{"formula": "Y6CoBr10", "sg": "P-1", "case": "(001) surface, 8.4 Å film", "xc": "HISS", "maximum local spin moment [Bohr magnetons]": 1.331}
{"formula": "intermetallic Ba4Mg5Y", "case": "(110) slab, about 12 Å thick, orientation given in the ordered crystal's axes, with strontium in place of the outermost barium", "xc": "PBEsol", "avg. NN distance rNN [Å]": 3.389, "out-of-plane distance between the outermost atoms [Å]": 8.974, "distance from a substituted site to the nearest host atom in the film [Å]": 3.485}
{"formula": "intermetallic CaZn3Al", "sg": "I4mm, no. 107", "xc": "SOGGA", "N(E) within ~0.4 eV of EF [states/eV per atom]": 0.421}
{"formula": "AsS2", "case": "neutral vacant S site (VS) (next to 2 As) in a sheet, 30-atom host supercell", "xc": "vdW-DF-C09", "remark": "doubtful", "IP [eV]": 5.41}